Computed values

Task: estimate the r²SCAN result for monoclinic ZnAu6Ag3 (space group P21/m).
Answer: average Ag Bader charge 0.22 e, average Au Bader charge -0.22 e and average Zn Bader charge 0.68 e

Task: estimate the r²SCAN result for tetragonal IrNi2YB (space group P4/mmm).
Answer: average Y Bader charge 1.75 e, average Ni Bader charge -0.17 e, average Ir Bader charge -1.09 e and average B Bader charge -0.31 e

Q: What does r²SCAN give for hexagonal CuScSi (space group P63mc)?
A: The average Sc Bader charge is 1.57 e, the average Cu Bader charge is -0.63 e and the average Si Bader charge is -0.94 e.

Q: What does r2SCAN+rVV10 give for orthorhombic Dy2BaTe4 (space group Pnma)?
A: The average Ba Bader charge is 1.42 e, the average Dy Bader charge is 1.79 e and the average Te Bader charge is -1.25 e.

Q: What does r2SCAN+rVV10 give for orthorhombic ZnPrCsTe3 (space group Cmcm)?
A: The average Cs Bader charge is 0.79 e, the average Pr Bader charge is 1.78 e, the average Zn Bader charge is 0.53 e and the average Te Bader charge is -1.03 e.

Task: estimate the r2SCAN+rVV10 result for CsCaTaS4 (space group P21/m).
Answer: average Cs Bader charge 0.84 e, average Ca Bader charge 1.55 e, average Ta Bader charge 2.04 e and average S Bader charge -1.11 e

Q: What does r2SCAN+rVV10 give for rhombohedral Bi2Ga3 (space group R-3c)?
A: The average Ga Bader charge is 0.11 e and the average Bi Bader charge is -0.17 e.

Task: estimate the r²SCAN result for orthorhombic CoHf (space group Cmcm).
Answer: average Hf Bader charge 1.39 e and average Co Bader charge -1.39 e

Task: estimate the r²SCAN result for orthorhombic NiMoTi3 (space group Cmcm).
Answer: average Ti Bader charge 0.90 e, average Mo Bader charge -1.31 e and average Ni Bader charge -1.39 e

Task: estimate the r2SCAN+rVV10 result for orthorhombic EuCs2Cl5 (space group Pnma).
Answer: average Cs Bader charge 0.88 e, average Eu Bader charge 1.98 e and average Cl Bader charge -0.75 e

Task: estimate the r²SCAN result for tetragonal Zn2Pd9Ni (space group P4/mmm).
Answer: average Ni Bader charge 0.38 e, average Pd Bader charge -0.17 e and average Zn Bader charge 0.57 e

Q: What does r²SCAN give for rhombohedral OsAgCa2O6 (space group R3)?
A: The average Ag Bader charge is 0.77 e, the average Ca Bader charge is 1.61 e, the average Os Bader charge is 2.68 e and the average O Bader charge is -1.11 e.